Simulation summary

According to DFT (PBEsol), tetragonal Ag₂Cu₄La in I4/mmm, no. 139 has a bulk modulus B of 107 GPa.